{"formula": "NpCr₂Ge₂", "sg": "I4/mmm, No. 139", "xc": "r²SCAN", "ΔE_f [eV/atom]": -0.20}
{"formula": "ZrTiV3Co", "sg": "R3m", "xc": "HSE", "ΔE_f [eV/atom]": -0.03}
{"formula": "tetragonal strontium molybdate(IV)", "xc": "WC", "remark": "doubtful: it includes the strain energy of another functional's geometry", "ΔE_f [eV/atom]": -2.51, "experimental value": "SrMoO3 (Pm-3m): formation enthalpy = -295.6 kcal/mol (298 K)"}
{"formula": "CsKHgPb", "sg": "Ama2", "xc": "GGA-PBEsol", "ΔE_f [eV/atom]": -0.22}
{"formula": "ScGa", "sg": "Pnma, No. 62", "xc": "r2SCAN-L", "ΔE_f [eV/atom]": -0.63}
{"formula": "Sn2BiAsSe2S3", "sg": "Cm", "xc": "PET-OMat-S (machine-learned potential)", "ΔE_f [eV/atom]": -0.28}
{"formula": "Co₄CuSn₅", "sg": "P4/mmm, No. 123", "xc": "MS-PBEl", "remark": "doubtful: it includes the strain energy of another functional's geometry", "ΔE_f [eV/atom]": 0.13}
{"formula": "WTiSe₄", "sg": "Cmmm, No. 65", "xc": "RPA@r2SCAN", "ΔE_f [eV/atom]": -0.58}